Simulation summary

compound	symmetry	system	theory	remark	result
clean Cu(110)	-	tetrakis(dimethylamido)hafnium adsorbed on a full inhibitor layer of butanethiol (bound by BuSH → C4H9S* + ½ H2; 5.6 per nm²), less one molecule per cell,, 1.08 nm² of surface per supercell	rev-vdW-DF2//r²SCAN+rVV10	not checked against measurements	molecular E_ads, negative for exothermic adsorption -0.67 eV
amorphous HfO₂ film surface with an areal OH density of 6.7/nm²	-	reaction [C4H10O3P]H* + Hf(NEtMe)4 → [C4H10O3P]Hf(NEtMe)3* + HNEtMe (Hf(NEtMe)4 = tetrakis(ethylmethylamido)hafnium) at a full inhibitor layer of butylphosphonic acid (bound by BuPO3H2 + OH* → PC4H10O3* + H2O; 3.3 per nm²), 1.19 nm² of surface per supercell	optB88-vdW//r²SCAN+rVV10	not checked against measurements; one patch of a glass that a learned potential made	reaction energy before product desorption, relative to the separated reactants -1.59 eV; reaction energy from the separated reactants to the separated products -0.88 eV
single Mo interstitial in borosilicate glass containing four B per 15 Si atoms	-	averaged over cells with only the lowest-energy site of each counted	r2SCAN	not checked against measurements; the glass is a bond-switching model	(1+/2+) defect level above the top of the valence band 1.92 eV; (0/1+) defect level above the top of the valence band 3.86 eV
reaction MoCp(NH)* → MoCpN* + H* on Mo/N-terminated β-Mo2N(001)	-	-	optB88-vdW//rev-vdW-DF2	the same calculation in rev-vdW-DF2 missed its lab check	activation energy from the adsorbed reactant 1.28 eV
the reaction HN(CH3)2* → CH3NHCH2* + H* on W(110)	-	-	rev-vdW-DF2	-	C-H separation at the saddle point for the dissociating bond 1.46 Å; imaginary frequency of the transition state (magnitude, rigid slab) 1059 cm⁻¹; net Bader charge on the adsorbate in the activated complex -0.29 e; zero-point energy correction to the forward activation energy -0.16 eV
aqueous cleavage of the Ti-N bond of Ti(OH)3-NHTi(OH)3 (a cluster model of the oxidised surface of a nitride of Ti) by acetic acid	-	microsolvated by 3 extra waters, 1 mol/L etchant, metal binds the entering ligand first	r²SCAN-D4/SMD//B3LYP-D4	this method missed its lab check; a lower path may exist; the metal has fewer neighbors than in many solids, so may react far more easily than its film; the metal may hold too few waters; ωB97M-V's barriers on metals are below measured ones; forms with a further bridge, which can be much lower, were left out	Gibbs free energy of activation ΔG‡ at 25 °C for the greatest climb from the reactants or any previously reached minimum 18.2 kJ mol⁻¹; log10 of the Eyring rate constant per bond (s⁻¹) at 25 °C and 1 M etchant 9.6
gaseous OsBr4	-	name: osmium tetrabromide	B2GP-PLYP-D3(BJ)//ωB97X-D3(BJ)	a ground state's spin is unsure	ΔEel (quintet − singlet) 0.20 eV; singlet–triplet electronic energy gap (ET − ES) 0.32 eV
gas-phase dissociative ionization e⁻ + ZnEt(NH2) → Zn(NH2) + C2H5⁺ + 2 e⁻	-	-	r²SCAN-D4//ωB97X-D3(BJ)	not checked against measurements	0 K thermochemical limit for the reaction 11.02 eV
adlayer of TaCp on Si-terminated TaSi2(10-12)	-	slab area 1.53 × 10⁻¹⁴ cm² per cell	rev-vdW-DF2	not checked against measurements; the surface itself rearranges	E_form per adsorbate (mean, 2.0 nm⁻², reference states Ta(s), CH₄(g), H₂(g)) 3.71 eV; E_form per adsorbate (mean, 2.6 nm⁻², reference states Ta(s), CH₄(g), H₂(g)) 3.87 eV; E_form per adsorbate (mean, 3.3 nm⁻², reference states Ta(s), CH₄(g), H₂(g)) 4.10 eV; E_form per adsorbate (mean, 3.9 nm⁻², reference states Ta(s), CH₄(g), H₂(g)) 4.35 eV
Nb₃Au₂	I4/mmm, No. 139	geometry optimized at the r²SCAN level	LAK	-	G/A (ballistic) across (001) 0.475 ×10¹⁵ S/m²; G/A (ballistic) across (100) 0.651 ×10¹⁵ S/m²; G/A (ballistic) across (110) 0.647 ×10¹⁵ S/m²; G/A (ballistic) across (101) 0.645 ×10¹⁵ S/m²; G/A (ballistic) across (111) 0.644 ×10¹⁵ S/m²
m-zirconia	-	oxygen divacancy, charge -1, spin 1/2, on the O site with 4 Zr at a mean 2.21 Å and the O site with 4 Zr at a mean 2.21 Å, about Ci symmetry, nucleus: Zr with 7 O at 2.03 to 2.29 Å, 3.93 Å from the atom with the most spin, mean of 2 alike	PBEsol on HSE06 geometries	hardly checked against measurements for such a metal; the orbital term is left out, and may be large; the isotropic part lacks core polarization	axial hyperfine parameter b of ⁹¹Zr (defined by A∥ = a + 2b) -0.22 MHz
reaction Ru(acac)2(CO)2* → Ru(acac)2(CO)* + CO* on Ru(0001) precovered with 12.6 Si per nm²	-	1.59 nm² cell, acac: acetylacetonate	optB88-vdW//rev-vdW-DF2	the same calculation in rev-vdW-DF2 missed its lab check on clean surfaces' barriers; the layer has a lower arrangement that the search missed; the search may have missed a lower arrangement of the layer; DFT didn't follow the whole path; it binds differently on the clean surface	ETS(covered) − ETS(clean), both relative to the gas phase 2.56 eV
H-loss channel forming H₂NO⁻ in DEA to gaseous NH₂OH	-	parent molecule: hydroxylamine	PBE0-D3(BJ)//ωB97X-D3(BJ)	not checked against measurements	0 K thermochemical limit for the reaction 3.05 eV
O-deficient Y-doped monoclinic HfO₂ (P21/c), 6.25% of cations replaced by Y, 1.56% of O sites vacant to balance the dopant and 1.56% more vacant and uncompensated	-	unstressed, disorder represented by a single Hf₃₀Y₂O₆₂ quasirandom cell	HSE06 on r²SCAN+rVV10 geometries	not checked against measurements	energy referenced to the polar Pca21 structure -53.2 meV per formula unit
one Re atom on unsupported monolayer h-BN with one missing N atom	-	-	rev-vdW-DF2 on r²SCAN+rVV10 geometries	not checked against measurements; leaving the opening costs more	Ea for penetration of the sheet from above, from the landing site 3.69 eV; through-sheet diffusion barrier from below, starting at the landing site 3.68 eV
polar orthorhombic HfO₂ containing Zr on 75% of the cation sites in a planar arrangement, adjacent cation planes normal to the a axis being filled in turn	-	Zr₂₄Hf₈O₆₄ simulation cell under stress-free conditions, homogeneous 180° switching through the Pbcm structure with oxygen crossing the metal-atom planes	PBEsol	the same calculation in r2SCAN+rVV10 missed its lab check; real films switch at far lower fields	intrinsic coercive field from the maximum slope of the switching path, forward 15.2 MV/cm; homogeneous-switching coercive field from the path's steepest slope, backward 15.2 MV/cm
underdense amorphous InGaZnO₄ of density 5.24 g/cm³	-	O atom (bonded to 2 In and 1 Zn; 2.92 Å from the defect) at interstitial H (charge -1; as a hydroxyl; nearest metals Zn at 2.5 Å, In at 2.7 Å, In at 2.9 Å, Zn at 3.0 Å and In at 3.4 Å)	r2SCAN	not checked against measurements; a learned potential made the glass; the structure isn't a minimum in HSE06; it may ionize in a larger cell; metals trap two of the electrons, and in HSE06 such forms are almost never as stable as charge +1; without the cell's charged background, about 0.2 eV higher per unit of positive charge; with the core hole its sign may differ	initial-state O 1s core-level binding energy shift relative to the O average in the defect-free film -0.44 eV; initial-state contribution to the O 1s binding energy shift, referenced to the same atom with no defect present -0.26 eV
W₃O₈	Pbam, No. 55	-	optB88-vdW//rev-vdW-DF2	not checked against measurements	Gibbs formation energy at 200 °C under 1 bar O₂, from solid W, harmonic phonons -2.013 eV atom⁻¹; Gibbs formation energy at 300 °C under 1 bar O₂, from solid W, harmonic phonons -1.947 eV atom⁻¹; Gibbs formation energy at 400 °C under 1 bar O₂, from solid W, harmonic phonons -1.881 eV atom⁻¹
scission of RhF₅* into RhF₄* and F* on Si-terminated MnP-type RhSi(011) (cell axes ordered b < a < c)	-	-	harmonic transition-state theory on RPBE//rev-vdW-DF2	the saddle is mainly another motion than the bond's breaking; further bonds break past the saddle	log10 kf(200 °C) in s⁻¹ 11.6; log10 kf(300 °C) in s⁻¹ 11.7; log10 kf(400 °C) in s⁻¹ 11.8; lg(k_rev/s⁻¹) at 300 °C, site-normalised, unit coverages -7.8
Pca2₁ Hf₀.₅Zr₀.₅O₂ with 3.12% Ba on cation sites, compensated by vacancies on 1.56% of O sites	-	(111) film, +3% biaxial strain, one Zr₁₆Hf₁₅BaO₆₃ SQS	r²SCAN+rVV10	-	mass density 7.833 g/cm³; effective polar optical phonon frequency 265 cm⁻¹
a-InGaZnO (In:Ga:Zn = 4:2:3)	-	O atom (neighbours Ga at 1.82 Å (which has 4 O), Zn at 1.99 Å (5 O), In at 2.08 Å (6 O); 3.38 Å from the defect) at an O vacancy (charge 0; the missing O was bonded to 1 In and 2 Ga; nearest metals Ga at 1.5 Å, In at 1.7 Å, Ga at 2.9 Å, In at 3.0 Å and Zn at 3.2 Å)	HSE06 ΔSCF on r²SCAN geometries	not checked against measurements; a learned potential made the glass	XPS chemical shift ΔEb of the O 1s level relative to its mean in the defect-free film -0.24 eV
wurtzite AlN	P63mc	Sn on Al's site, net spin 0 μB at charge +1 and 1 μB at charge 0	HISS + one-dimensional multiphonon theory with HSE06 coupling	one charge is never the lowest (negative U); from an extrapolated curve; near or past the s-wave limit, so it only shows fast capture; such values missed their lab check badly, and real capture can be far faster	electron capture cross section by direct multiphonon emission at room temperature for the defect in charge state +1 3.3e-12 cm²
Pca2₁ HfO₂ with 3.12% Ba on cation sites, compensated by vacancies on 1.56% of O sites	-	(001)-oriented film at 0% epitaxial strain, biaxial, one Hf₃₁BaO₆₃ special quasirandom structure, uniform switching through the t-phase	LDA	not checked against measurements; the tetragonal structure is distorted	ferroelectric switching barrier 72.8 meV per formula unit; ΔE(reversed − initial), same dopant site occupancy 49.8 meV per formula unit; spontaneous polarisation along c, taken as half the switched charge 50.6 μC cm⁻²
the gas-phase reaction S(NEtMe)2 → SH(NEtMe) + MeN=CHMe	-	-	transition-state theory on ωB97M-V//PBE0-D3(BJ)	not checked against measurements	log10 k∞ (s⁻¹) at 200 °C -29.1; log10 k∞ (s⁻¹) at 300 °C -21.7; log10 k∞ (s⁻¹) at 400 °C -16.4
Si₄O₅N₂/Si(001)	-	N atom (bonded to 4 Si at 1.79 to 2.02 Å; 5.9 Å from the defect's centre; 1.7 Å into the amorphous Si4O5N2 from the interface) at a Si vacancy (charge 0; 1.8 Å into the Si from the interface) in a stack	PBEsol ΔSCF on HSE06 geometries	atoms' shifts narrowly missed their lab check; one small model of the interface; atoms move off their sites; not converged with the cell's size	N 1s core-level shift relative to the same atom in the defect-free structure 1.50 eV; ΔEB^initial(N 1s) vs. the same atom without the defect 2.08 eV
wurtzite-structure GaN containing 4.17 at.% magnesium and 2.08 at.% tantalum relative to total cations	-	unstressed, disorder represented by a single Ga₄₅Mg₂TaN₄₈ quasirandom cell	r²SCAN+rVV10	not checked against measurements	electromechanical coupling coefficient k_t² 2.0 %
gas-phase reaction RhI3 + NH3 → RhI2(NH2) + HI	-	-	ωB97M-V//PBE0-D3(BJ)	not checked against measurements; a ground state's spin is unsure	ΔH_298K for the reaction 86.3 kJ mol⁻¹; reaction free energy at 298 K and 1 bar 85 kJ mol⁻¹; reaction free energy at 500 K and 1 bar 83 kJ mol⁻¹; reaction free energy at 700 K and 1 bar 80 kJ mol⁻¹
gas-phase oxidative addition of NH₃ to Ru(CO)₃ to form RuH(NH₂)(CO)₃	-	-	ωB97X-D3(BJ)	-	r_N–H (broken bond, product geometry) 3.07 Å; Mayer bond order of the broken N-H bond in the product 0.00; d(Ru–N) of the new bond in the product 1.96 Å; MBO of the newly formed Ru–N bond in the product 0.94; d(Ru–H) of the new bond in the product 1.57 Å; MBO of the newly formed Ru–H bond in the product 0.90
4H-silicon carbide	-	As replacing Si next to O replacing C, 4H polytype, charge +2, spin 1/2, on the hexagonal site of C and the quasi-cubic site of Si, about Cs symmetry, nucleus: C with 4 Si at 1.86 to 1.90 Å, 4.62 Å from the atom with the most spin, mean of 2 alike	r²SCAN on HSE06 geometries	in a test radical the isotropic part was over 25% off the all-electron value	¹³C Fermi contact term a 14.1 MHz; anisotropic ¹³C HFC A_aniso (A∥ = A_iso + 2A_aniso) 1.97 MHz
MFM capacitor at V = 0 (film: Pca21 ZrO₂ (111), both electrodes: MoN (0001) with Mo termination)	-	6 cation monolayers, single-domain state, abrupt contacts to NiAs-type MoN strained onto the film, P defined relative to centrosymmetric cubic fluorite	RPBE on r²SCAN+rVV10 geometries	the same calculation in HSE06 missed its lab check; the film became distorted at an interface	electron SBH at the interface on the tail side of the polarization vector 1.12 eV; n-type Schottky barrier with polarisation pointing towards the interface 0.93 eV; depth of the valence-band maximum below the electrode Fermi level (P away from the interface) 2.80 eV; p-type Schottky barrier with polarisation pointing towards the interface 3.00 eV
reaction Ni(iPr-amd)2* → Ni(CH3CH(CH3)NC(CH3)NC(CH3)CH3)(iPr-amd)* + H* on Al/Ni-terminated NiAl(110)	-	iPr-amd: N,N'-diisopropylacetamidinate	optB88-vdW//rev-vdW-DF2	the same calculation in rev-vdW-DF2 missed its lab check	activation energy from the adsorbed reactant 1.22 eV; TS energy vs. gas-phase reactant -1.14 eV
Cl/Si(100) at a coverage of 6.8 nm⁻² (substrate initially bare with p(2×2) buckled dimers)	-	recoil ejection of SiCl from the surface, 1.18 nm² cell, 0 K, one simulation of a 9.526 eV kick along the outward normal to the whole SiCl unit, which is anchored by 3 Si-Si bonds and whose Si sits 1.94 Å below the top atom	r²SCAN molecular dynamics	-	maximum atomic displacement in the slab as the SiCl clears the surface 1.08 Å